crystal; symmetry; method; result
TiGaF₅; C2/c; r2SCAN+U; me* 7.50 m0
CdMgGeCl₆; P4₂nm; r2SCAN with spin–orbit coupling; "spin splitting of the valence band 0.00 meV; conduction-band spin splitting 46 meV"
Au₅Cs₇O₂; Immm; r²SCAN; "shear modulus μ 8.2 GPa; Young's modulus (Y) 21.2 GPa; Poisson's ratio σ 0.28; ρ 6.44 g/cm3; K 16.0 GPa; universal elastic anisotropy index 0.71"
CaAu3Ga; Pa-3; r²SCAN; "optical reflectivity R at 450 nm 59 %; optical reflectivity R at 550 nm 68 %; optical reflectivity R at 633 nm 68 %; optical reflectivity R at 650 nm 68 %"